With optPBE-vdW, we obtain for the (11-20) surface of La2Rh [R-3m] (10.6 Å film) a density of states within about 0.2 eV of the Fermi energy of 1.018 states/eV per atom.

Calculations on rock salt TmAs [No. 225] with HISS yield a density of states within about 0.2 eV of the Fermi energy of 1.008 states/eV per atom, a spin polarisation in the vicinity of the Fermi level of -60.39 % and a maximum spin magnetic moment on a single atom of 1.382 Bohr magnetons.

Calculations on the (110) surface of HfMoSi4 [P4/mmm] (9.1 Å film) with PBEsol yield a density of states within about 0.2 eV of the Fermi energy of 0.554 states/eV per atom.

With r2SCAN, we obtain for the MgSc₂Hf(110) surface [No. 123] (11.3 Å thick) a density of states within about 0.2 eV of the Fermi energy of 1.256 states/eV per atom.

With LDA, we obtain for the ordered Sn₀.₂₅Ge₀.₇₅(112̄0) surface [No. 148] (10.3 Å thick) a density of states within about 0.2 eV of the Fermi energy of 0.363 states/eV per atom.

With LDA, we obtain for the (010) surface of NiPS [Pca21] (11.0 Å film) a density of states within about 0.2 eV of the Fermi energy of 0.545 states/eV per atom.

With r2SCAN+rVV10, we obtain for NdRu2Ge2 [I4/mmm] a density of states within about 0.2 eV of the Fermi energy of 0.456 states/eV per atom.

Calculations on the (001) surface of Hf2CuSi4 [Cmcm] (9.1 Å film) with BEEF-vdW yield a density of states within about 0.2 eV of the Fermi energy of 0.448 states/eV per atom.